{"formula": "tetragonal Cs2AsBrCl4", "sg": "I4mm", "xc": "DD-RSH-CAM with spin-orbit coupling", "calculated VBM–CBM gap [eV]": 5.46}
{"formula": "monoclinic Cu2CO3Br2", "sg": "C2", "xc": "r²SCAN+rVV10", "calculated VBM–CBM gap [eV]": 0.65}
{"formula": "monoclinic InSc2KSe4", "sg": "P2/m", "xc": "HSE06", "calculated VBM–CBM gap [eV]": 1.05}
{"formula": "hexagonal Sr9Na3P7", "sg": "P-6", "xc": "HSE06", "calculated VBM–CBM gap [eV]": 1.77}
{"formula": "Zr2I3Br", "sg": "Cm", "xc": "HSE06", "calculated VBM–CBM gap [eV]": 0.68}
{"formula": "hexagonal TiC2 (titanium dicarbide)", "sg": "P6/mmm", "xc": "PBE", "calculated VBM–CBM gap [eV]": 0.00}
{"formula": "orthorhombic AuMg3", "sg": "Pnma", "xc": "r2SCAN", "calculated VBM–CBM gap [eV]": 0.00}
{"formula": "Li2ZrI6", "sg": "R-3", "xc": "HSE06+D3", "calculated VBM–CBM gap [eV]": 2.45}
{"formula": "hexagonal B8Se12S3I6", "sg": "P6_3/m", "xc": "HSE06", "calculated VBM–CBM gap [eV]": 2.14}
{"formula": "monoclinic (C2H6O)(Br2)", "sg": "C2/c", "xc": "r²SCAN+D4", "calculated VBM–CBM gap [eV]": 2.63}
{"formula": "RbNa2PtAu", "sg": "I4mm", "xc": "HSE06", "calculated VBM–CBM gap [eV]": 0.00}
{"formula": "triclinic AlLi2NaH6", "sg": "P-1", "xc": "r2SCAN", "calculated VBM–CBM gap [eV]": 3.82}